Simulation summary

formula & case & theory & remark & result \\
\hline
amorphous HfO$_{2}$ surface bearing 6.7 OH groups per nm² & reaction HfCl4 → HfCl3* + Cl* at a full inhibitor layer of benzenethiol (bound by PhSH + OH* → C6H5S* + H2O; 4.2 per nm²), 1.19 nm² cell & ωB97M-V//r²SCAN+rVV10 & not checked against measurements; one patch of a glass that a learned potential made & TS energy relative to separated reactants 0.07 eV; activation energy E$_{a}$ referenced to the adsorbed state 0.89 eV; ΔE$_{TS}$ = E$_{TS}$(with inhibitor) − E$_{TS}$(without inhibitor), best site on each surface 2.61 eV; energy of the adsorbed products relative to the separated reactants -0.08 eV \\
the product complex of the gas-phase reaction Hf(N(CH3)2)3Cp + Si(OH)(NH2)3 → Hf(OSi(NH2)3)(N(CH3)2)2Cp + HN(CH3)2 & singlet; second reactant: a molecular model of a silanol on nitride; surface modeled: silicon nitride & PW6B95-D3(BJ)//ωB97X-D3(BJ) & not checked against measurements & 298 K enthalpy referenced to the isolated reactants -144.5 kJ/mol \\